Calculated properties

When BaPtB2O6 (space group R-3) is calculated with HSE06, the theoretical energy gap is 3.93 eV.
We ran r2SCAN+rVV10 on Ga2Mg2SeS4 (space group P-3m1) and found that its volumetric mass density is 3.54 g cm⁻³, its energy above the convex hull of competing phases is 42 meV per atom and its energy of cohesion is 3.91 eV per atom.
We ran PBEsol on AgBaO2 (space group P4/mmm) (wavelength: 633, thickness: 10) and found that its smallest eigenvalue of the plasma frequency tensor is 0.45 eV, its plasma frequency anisotropy ω_p,mid/ω_p,max along the principal axes is 1, its energy width ΔE of the transparent range above the lowest plasmon resonance is 0.00 eV, its R at 633 nm is 35 %, its plasmonic FOM (−Re ε/Im ε) at 633 nm is 0.00 and its lightness L* is 53.
We ran r2SCAN on Sc2O2Se(21-30) surface (space group P63/mmc) and found that its surface energy γ is 0.94 J/m².